C6H6 [Pbca]
functional: r²SCAN+D3(BJ)
hole effective mass (harmonic mean over directions): 2.435 m_e

monoclinic C16H10ZnN4S4 [C2, #5], +2% isotropic strain within the (010) plane
functional: r²SCAN+D3(BJ)
hole effective mass (harmonic mean over directions): 4.323 m_e
energy difference ΔE with respect to the unstrained lattice: 0.395 meV per atom
⟨σ_∥⟩ (tension positive): 0.258 GPa

Ba4SiGe3N8 [P-4]
functional: LAK
hole effective mass (harmonic mean over directions): 1.550 m_e

pyrochlore calcium pyrotantalate, +0.8% [111] uniaxial strain
functional: PBEsol
hole effective mass (harmonic mean over directions): 1.599 m_e
energy difference ΔE with respect to the unstrained lattice: 0.619 meV per atom
uniaxial stress (+ tensile, − compressive): 2.156 GPa

monoclinic ordered Ge0.125Si0.875 [Cm, #8], +0.8% isotropic strain within the (010) plane
functional: r2SCAN
hole effective mass (harmonic mean over directions): 0.211 m_e
energy difference ΔE with respect to the unstrained lattice: 1.706 meV per atom
⟨σ_∥⟩ (tension positive): 1.696 GPa

monoclinic Na2AuCoO4 [Pm, #6], -2% isotropic strain within the (100) plane
functional: PBEsol
remark: doubtful
hole effective mass (harmonic mean over directions): 4.024 m_e

orthorhombic Au3PSe4 [Pmn2_1, #31]
functional: r2SCAN
remark: doubtful
hole effective mass (harmonic mean over directions): 0.644 m_e

tetragonal SrLiTeF [P4/nmm, #129]
functional: r2SCAN
remark: doubtful
hole effective mass (harmonic mean over directions): 0.685 m_e

tetragonal sodium niobate [P4mm, #99], [001], [110] shear strain component = +5.4%
functional: GLLB-SC
remark: doubtful
hole effective mass (harmonic mean over directions): 1.673 m_e

monoclinic HfH2Se2 [C2/m, #12]
functional: TASK
remark: doubtful
hole effective mass (harmonic mean over directions): 0.336 m_e

triclinic SnC2N2Se2 [P-1, #2], constrained to the SnC2N2S2 lattice
functional: HLE16
remark: doubtful
hole effective mass (harmonic mean over directions): 0.785 m_e

orthorhombic C6H2Br2N2O [P2_12_12_1, #19]
functional: BLYP+D3(BJ)
remark: doubtful
hole effective mass (harmonic mean over directions): 6.364 m_e

tetragonal Ba2Y2O5 [P4/mmm, #123]
functional: HSE06
remark: doubtful
hole effective mass (harmonic mean over directions): 1.252 m_e

trigonal RbCaSbBr6 [P-31m, #162]
functional: PBEsol
hole effective mass (harmonic mean over directions): 1.726 m_e
relative energy E_rel (reference: P312 ordering): 60.15 meV per atom

rhombohedral ordered Hf0.75Zr0.25S2 [R-3m, #166]
functional: rev-vdW-DF2
hole effective mass (harmonic mean over directions): 0.728 m_e

orthorhombic Cs3AuGe4 [Pmmn, #59], -0.5% [010] uniaxial strain
functional: PBEsol
remark: doubtful
hole effective mass (harmonic mean over directions): 0.405 m_e

rhombohedral Na3AsSe3 [R3c, #161]
functional: PBEsol
hole effective mass (harmonic mean over directions): 1.072 m_e

pyrite-type titanium dioxide [Pa-3, #205]
functional: MS2
hole effective mass (harmonic mean over directions): 0.804 m_e
median of the optical transition energies: 4.495 eV
experimental value: TiO2 (anatase, I41/amd): hole mass 0.8 m_e (298 K)

monoclinic InAlTeSe2 [Cm, #8]
functional: r²SCAN+D3(BJ)
hole effective mass (harmonic mean over directions): 0.581 m_e
Hill shear modulus: 16.04 GPa
Hill-averaged Young's modulus: 41.11 GPa
Poisson's ratio from the Hill-averaged bulk and shear moduli: 0.282

weberite-type Na2NiCrF7, -0.5% isotropic strain within the (001) plane
functional: r2SCAN
remark: doubtful
hole effective mass (harmonic mean over directions): 6.873 m_e

orthorhombic C13H16Ru [P2_12_12_1, #19], pressurized to 2 GPa
functional: HSE06+D3
remark: doubtful
hole effective mass (harmonic mean over directions): 7.714 m_e

trigonal RbKPb2As2 [P3m1, #156]
functional: r2SCAN
hole effective mass (harmonic mean over directions): 0.412 m_e

orthorhombic lead carbonate [Pmmn, #59]
functional: revTPSS
remark: doubtful
hole effective mass (harmonic mean over directions): 2.575 m_e

triclinic C14H12O8S4 [P-1, #2], (001) biaxial strain, ε_∥ = +2%, ε_⊥ = 0
functional: rVV10
hole effective mass (harmonic mean over directions): 2.308 m_e